Simulation summary

compound & symmetry & method & result \\
\hline
AsB2P & P-4m2 & DFT-r2SCAN & rms displacement along one axis at 0 K (B) 0.052 Å; rms displacement along one axis at 0 K (As) 0.033 Å; rms displacement along one axis at 0 K (P) 0.040 Å \\
rock-salt RbCl & Fm-3m & r²SCAN+rVV10 & rms displacement along one axis at 0 K (Rb) 0.056 Å; rms displacement along one axis at 0 K (Cl) 0.068 Å \\
InPtSr & Pnma & DFT-r2SCAN & rms displacement along one axis at 0 K (Sr) 0.044 Å; rms displacement along one axis at 0 K (Pt) 0.036 Å; rms displacement along one axis at 0 K (In) 0.039 Å \\
Ag6CoF12 & P-1 & r²SCAN+U & rms displacement along one axis at 0 K (Ag) 0.046 Å; rms displacement along one axis at 0 K (Co) 0.042 Å; rms displacement along one axis at 0 K (F) 0.075 Å \\
Hf3Si2 & P4/mbm & DFT-r2SCAN & rms displacement along one axis at 0 K (Hf) 0.029 Å; rms displacement along one axis at 0 K (Si) 0.045 Å \\
double perovskite MnNiO6Sc2 & - & r²SCAN+U & rms displacement along one axis at 0 K (Ni) 0.037 Å; rms displacement along one axis at 0 K (Mn) 0.034 Å; rms displacement along one axis at 0 K (Sc) 0.042 Å; rms displacement along one axis at 0 K (O) 0.054 Å \\
Mg2Na3Te6U & C2/m & r²SCAN+rVV10 & rms displacement along one axis at 0 K (Na) 0.077 Å; rms displacement along one axis at 0 K (Mg) 0.069 Å; rms displacement along one axis at 0 K (U) 0.033 Å; rms displacement along one axis at 0 K (Te) 0.042 Å \\
AgSb3Zr5 & P6_3/mcm & DFT-r2SCAN & rms displacement along one axis at 0 K (Zr) 0.037 Å; rms displacement along one axis at 0 K (Ag) 0.039 Å; rms displacement along one axis at 0 K (Sb) 0.035 Å \\